Computed values

Pt overlayer on Pd(111) / our DFT code (PBE) / εd: -2.18 eV / lowest energy of exchange with the subsurface layer: 0.01 eV / overpotential for O₂ reduction: 0.665 V
BeY₂BaO₅ [I4/mcm, tetragonal] / r2SCAN meta-GGA / bulk modulus: 158 GPa
copper thiophosphate [P6₃mc, hexagonal] / r2SCAN+rVV10 / net magnetization: 0.00 μ_B/atom
Si_(1−x)Ge_x (x = 25%) doped with 10^20.11 cm⁻³ Ga and grown at 400 °C / our DFT code (r2SCAN) / log10 of the free hole concentration p in cm⁻³: 20.11 / acceptor energy level: 0.0320 eV / thermodynamic supersaturation: 0.239 eV
ZrNd₂C₂Se [P6₃/mmc, hexagonal] / r2SCAN meta-GGA / volume: 19.1 Å³ per atom
Cu₉Rb₂S₆ [C2, monoclinic] / r2SCAN meta-GGA / E_f: -0.46 eV/atom
In₂BaO₄ [P2/c, monoclinic] / r2SCAN meta-GGA / mass per unit volume: 6.17 g/cm3 / energy relative to competing phases: 24 meV per atom / cohesive energy: 4.75 eV/atom
KNa2CuO2 [I4mm] / r2SCAN meta-GGA / calculated E_gap: 2.01 eV
CaAuSi [P-6m2], (11-21) surface / r2SCAN meta-GGA / surface energy: 0.93 J m-2
Hg in Al16Ga14In6N36 / VASP (HSE06 on PBE+U geometries) / peak temperature in deep level transient spectroscopy: 503 K / photoluminescence energy: 2.01 eV / Cn,rad: 0.188 10⁻¹³ cm³/s
Ni₂CsS₄ [R3̄m, rhombohedral] / GGA-PBE / volume: 23.4 Å³ per atom
niobium dioxide chloride [P2₁/m, monoclinic] / HSE06 hybrid DFT / calculated E_gap: 3.90 eV
antiperovskite Ca3SnO [Pm-3m], (211) surface / r2SCAN+rVV10 / surface energy: 1.12 J m-2
Hf3WC4 [Cmmm] / r2SCAN meta-GGA / E_f: -0.80 eV/atom
Rh₃LaB₂(101̄2) surface [P6/mmm, hexagonal] / r2SCAN meta-GGA / surface energy: 1.65 J m-2
Ga₂Rh₃Ge₅ [I4̄3m, cubic] / r2SCAN meta-GGA / mass per unit volume: 8.25 g/cm3 / energy relative to competing phases: 63 meV per atom / cohesive energy: 4.48 eV/atom / density of states at the Fermi level: 0.26 per eV per atom
NP-SnPtLa / r2SCAN+rVV10 / E_f: -1.15 eV/atom
AlCo₂Ge₂ [P3̄m1, trigonal] / BEEF-vdW / E_f: -0.22 eV/atom
DyZrGa6 [Fm-3m], interstitial H / BEEF-vdW (remark: 4f moments left out) / interstitial hydrogen binding energy: -1.01 eV / change in cell volume induced by one extra hydrogen atom: 6.0 Å3 / change in total magnetization of the cell upon insertion of one H atom: 0.00 Bohr magnetons
CsBS2 [C2/c] / HSE06 hybrid DFT / calculated direct band gap: 4.33 eV
Si: silicon with 1 As and 2 Ga added, and 1 Si removed, structure 3bc4bc / our DFT code (PBEsol) / energy change from the start: 0.07 eV
Zr2Si2AsTe [I4/mmm], (001) surface / r2SCAN meta-GGA / surface energy: 0.02 J m-2
La₅Si₃ [I4/mcm, tetragonal] / GGA-PBE / mass per unit volume: 5.79 g/cm3 / energy relative to competing phases: -11 meV per atom / cohesive energy: 4.96 eV/atom / density of states at the Fermi level: 1.08 per eV per atom; vs lab value: density 5.828 g/cm³ (X-ray)
AgPdLa₂ [Amm2, orthorhombic] / GGA-PBEsol / mass per unit volume: 7.86 g/cm3 / density of states at the Fermi level: 1.02 per eV per atom